Simulation summary

anti-Ruddlesden–Popper Ba4As2O (space group I4/mmm); HSE; theoretical bandgap 1.25 eV
monoclinic Mn3Li2O5 (space group No. 12); r²SCAN; ΔH_f -2.11 eV atom⁻¹
Sr2Co2O5 (space group Amm2); r2SCAN+U; ΔH_f -2.08 eV atom⁻¹
GeCH6 (space group Cmc21); r2SCAN+D4; net spin moment 0.00 μB/atom